Calculated properties

Formula	Symmetry	System	Method	Electron work function [eV]
TaCrMn	Imma, no. 74	(0 1 1) slab, terminated by Ta over Mn	r2SCAN meta-GGA	4.42